{"compound": "CsNbP2O8", "space_group": "C2/m", "system": "Br substituting for O (site 3 of 3), 1 in 24", "method": "PBEsol", "total spin moment per cell [Bohr magnetons]": 1, "largest local spin magnetic moment μ_spin [Bohr magnetons]": 0.314}
{"compound": "Hg2ZnSe3", "space_group": "No. 156", "system": "point defect V_Hg^{0} (site 1 of 2), 24-atom cell", "method": "r²SCAN", "remark": "doubtful: the moment doesn't fit the electron count, so bands are partly filled on this k-mesh", "total spin moment per cell [Bohr magnetons]": 0.777, "largest local spin magnetic moment μ_spin [Bohr magnetons]": 0.110}
{"compound": "MnHfAs2", "space_group": "No. 164", "system": "point defect C_i^{0}, 32-atom cell", "method": "r²SCAN", "remark": "doubtful", "total spin moment per cell [Bohr magnetons]": 32.54}
{"compound": "cubic CaSiO3 perovskite", "system": "point defect Nb_Ca, 1 in 8", "method": "PBEsol", "total spin moment per cell [Bohr magnetons]": 2.926, "largest local spin magnetic moment μ_spin [Bohr magnetons]": 2.042}
{"compound": "Li3ScB2O6", "space_group": "No. 14", "system": "point defect As_O (site 3 of 3), 1 in 24", "method": "PBEsol", "total spin moment per cell [Bohr magnetons]": 1, "largest local spin magnetic moment μ_spin [Bohr magnetons]": 0.234}
{"compound": "monoclinic Pb2CoTeO6", "space_group": "No. 12", "system": "point defect Cr_Co, 1 in 4", "method": "r²SCAN", "remark": "doubtful: the moment doesn't fit the electron count, so bands are partly filled on this k-mesh", "total spin moment per cell [Bohr magnetons]": 11.44, "largest local spin magnetic moment μ_spin [Bohr magnetons]": 2.609}
{"compound": "KCuTe", "space_group": "No. 194", "system": "point defect Cd_Cu, 1 in 8", "method": "r²SCAN", "remark": "doubtful: the moment doesn't fit the electron count, so bands are partly filled on this k-mesh", "total spin moment per cell [Bohr magnetons]": 0.614, "largest local spin magnetic moment μ_spin [Bohr magnetons]": 0.095}
{"compound": "Cd4Se3Te", "space_group": "No. 38", "system": "point defect V_Cd^{0} (next to 4 Se), 32-atom cell", "method": "PBEsol", "remark": "doubtful", "total spin moment per cell [Bohr magnetons]": 0.388, "largest local spin magnetic moment μ_spin [Bohr magnetons]": 0.037}